Calculated properties

With ωB97M-V/SMD//B3LYP-D4 with 12 explicit outer waters, we obtain for the dissociation of C2HO4⁻ into H⁺ and C2O4²⁻ in water (ligand, in any protonation state: oxalate) (remark: the method's mean absolute error on like measurements is 1.1 log units) an acidity constant pK_a at 25 °C of 4.2 and a standard Gibbs energy of reaction (ΔrG°) at 25 °C of 23.9 kJ mol⁻¹.